{"compound": "palladium platinum boride (Pd3Pt3B2)", "space_group": "Cmcm", "method": "r²SCAN", "average volume of palladium atoms by Bader partitioning [Å³]": 14.6, "average volume of platinum atoms by Bader partitioning [Å³]": 17.0, "average volume of boron atoms by Bader partitioning [Å³]": 6.0}
{"compound": "Li2PtTeO6", "space_group": "Pnn2", "method": "r2SCAN shifted to the HSE06 gap", "index of refraction along a at a wavelength of 589 nm": 2.09, "refractive index for 589 nm light polarised parallel to the b-axis": 2.30, "refractive index n_c at 589 nm": 2.23}